compound	space group	system	theory	κL along a [W m-1 K-1]	κL,b [W m-1 K-1]	κL along c [W m-1 K-1]
Al2 Ni1 S4	P4₁22	at 300 K	r²SCAN	13	13	13